{"formula": "Fe2TiGa", "sg": "Fm-3m", "xc": "r2SCAN", "highest magnetic moment on any atom [Bohr magnetons]": 2.56, "volume magnetization μ_0M [T]": 0.81, "absolute value of the spin polarization at E_F [%]": 67}
{"formula": "Al2VO4", "sg": "C2", "xc": "HSE06", "average volume per atom [Å^3/atom]": 9.5}
{"formula": "Fe2NbSb", "sg": "P3m1", "xc": "r²SCAN+rVV10", "volumetric mass density [g/cm3]": 8.53, "energy relative to the most stable decomposition products [meV per atom]": 58, "cohesive energy [eV atom⁻¹]": 5.00, "total DOS at the Fermi energy [per eV per atom]": 0.18}
{"formula": "Cs3MgInSn3", "sg": "P212121", "xc": "r2SCAN", "magnetization M [μ_B/atom]": 0.00}
{"formula": "Ta5Ni4Se2", "sg": "I4/mmm", "xc": "r²SCAN+rVV10", "volumetric mass density [g/cm3]": 12.31, "energy relative to the most stable decomposition products [meV per atom]": 123, "cohesive energy [eV atom⁻¹]": 6.42, "total DOS at the Fermi energy [per eV per atom]": 0.76}
{"formula": "ZrCoPd2", "sg": "Cm", "xc": "r2SCAN", "formation energy from the elements [eV atom⁻¹]": -0.56}
{"formula": "Ba2SrFeN3", "sg": "R-3", "xc": "r2SCAN", "highest magnetic moment on any atom [Bohr magnetons]": 1.60, "energy of the lowest non-ferromagnetic order relative to the ferromagnetic state [meV per magnetic atom]": -35}
{"formula": "Ag2Fe2ZrO5", "sg": "P1", "xc": "r²SCAN+U", "average volume per atom [Å^3/atom]": 12.4}
{"formula": "MoSbO4", "sg": "Pna21", "case": "bands: r2scan, kelvin: 600", "xc": "r²SCAN+DMFT on the frontier bands at 600 K, paramagnetic", "calculated paramagnetic-state energy gap from dynamical mean-field theory applied to the frontier bands [eV]": 0.0, "lasting local magnetic moment from dynamical mean-field theory for the frontier bands [Bohr magnetons]": 0.90}
{"formula": "Ni5SiB2", "sg": "I4/mcm", "case": "(103) surface, no spin", "xc": "r2SCAN", "surface energy [J/m2]": 2.18}
{"formula": "CaNi2SiH", "sg": "Cmcm", "xc": "r2SCAN", "volumetric mass density [g/cm3]": 4.93, "energy relative to the most stable decomposition products [meV per atom]": 2, "cohesive energy [eV atom⁻¹]": 4.27, "total DOS at the Fermi energy [per eV per atom]": 0.30}
{"formula": "germanium(II) oxide (GeO)", "sg": "Pmn21", "case": "no spin", "xc": "r²SCAN+rVV10", "average volume per atom [Å^3/atom]": 15.3}